[DD-RSH-CAM] zircon-type hafnium orthosilicate, Y_{Hf}: Y–O nearest-neighbour bond length for charge +1 = 2.13 Å, Y off-site displacement, q = +1 = 0.21 Å, Y–O nearest-neighbour bond length for charge 0 = 2.15 Å, Y off-site displacement, q = 0 = 0.11 Å, Y–O nearest-neighbour bond length for charge -1 = 2.22 Å, Y off-site displacement, q = -1 = 0.00 Å